antipolar ZrO$_{2}$ (orthorhombic, Pbca, No. 61) with cation-site occupancies of 12.5% Y and 6.25% Ge and a compensating O-site vacancy fraction of 3.12%, stress-free, one quasi-random Zr26Y4Ge2O62 cell | r2SCAN+rVV10 | average effective coordination number of Y 7.0 | mean bond length around Y 2.284 Å | average effective coordination number of Zr 6.5 | mean bond length around Zr 2.140 Å | average effective coordination number of Ge 4.9 | mean bond length around Ge 1.859 Å
P21/c monoclinic phase of Hf$_{0.5}$Zr$_{0.5}$O$_{2}$ with Y dopants on 9.38% of cation sites and V co-dopants on 9.38%, stress-free, one quasi-random Hf13Zr13Y3V3O64 cell | r2SCAN+rVV10 | average effective coordination number of Y 6.5 | mean bond length around Y 2.243 Å | average effective coordination number of Hf 6.4 | mean bond length around Hf 2.116 Å | average effective coordination number of Zr 6.5 | mean bond length around Zr 2.133 Å
monoclinic (P21/c) ZrO$_{2}$ where Y and Gd occupy 3.12% and 3.12% of the cation sites and compensating vacancies occupy 1.56% of the O sites, stress-free, one quasi-random Zr30YGdO63 cell | r2SCAN+rVV10 | average effective coordination number of Y 6.8 | mean bond length around Y 2.275 Å | average effective coordination number of Zr 6.6 | mean bond length around Zr 2.139 Å | average effective coordination number of Gd 6.8 | mean bond length around Gd 2.293 Å